Simulation summary

PBE run on GeSi5 [Cmc21], neutral Si vacancy (site 5 of 5), 36-atom cell, Ge-rich finished: E_form = 3.29 eV
LDA run on Sc4InN5 [R-3m], neutral In-on-Sc antisite (site 2 of 2), 30-atom cell, from the pure elements (remark: doubtful: it includes the strain energy of another functional's geometry) finished: E_form = 4.55 eV
PBEsol run on WHfSTe3, neutral tellurium-on-sulfur antisite defect (Te_S) in a sheet, 36-atom simulation cell, with respect to the elemental phases finished: E_form = 1.38 eV
r2SCAN run on rhombohedral Sb [R-3m], neutral C interstitial, 32-atom cell, from the pure elements (remark: doubtful: it includes the strain energy of another functional's geometry) finished: E_form = 3.68 eV
PBE+D3(BJ) run on Bi2Sb2STe5 [P-1], neutral Te vacancy (next to 4 Bi and 2 Sb), 30-atom cell, from the pure elements finished: E_form = 1.58 eV
r2SCAN run on ordered SnS1.25Se0.75 [R3m, rhombohedral], neutral sulfur-on-selenium antisite defect (S_Se), 24-atom simulation cell, with respect to the elemental phases finished: E_form = -0.11 eV
LDA run on La2Pt3Pd3 [P-4m2, tetragonal], neutral nitrogen at an interstitial site (N_i), 32-atom simulation cell, with respect to the elemental phases finished: E_form = 1.50 eV
PET-OMAD-S (machine-learned potential) run on InAlP2 [Pmc21], neutral Al-on-In antisite, 32-atom cell, from the pure elements finished: E_form = -0.67 eV
LAK run on C15 YIr2, neutral iridium monovacancy (V_Ir), supercell size: 24 atoms, chemical potential limit: Ir-rich finished: E_form = 2.16 eV
LDA run on Sc2InGaO6 [R3], neutral Sc vacancy (site 1 of 2), 40-atom cell, from the pure elements (remark: doubtful: it includes the strain energy of another functional's geometry) finished: E_form = 14.05 eV
SevenNet-l3i5 (machine-learned potential) run on Mg2LaTe3F [P-6m2, hexagonal], neutral fluorine monovacancy (V_F), biaxially strained by +1.6% in the (0001) plane (ordered-cell indices), supercell of 28 atoms, chemical potentials of the pure elements finished: E_form = 4.89 eV
r2SCAN+D4 run on ordered AlP0.5As0.5 [P3m1, trigonal], neutral arsenic monovacancy (V_As) (site 3 of 3), 48-atom simulation cell, with respect to the elemental phases (remark: doubtful: it includes the strain energy of another functional's geometry) finished: E_form = 4.50 eV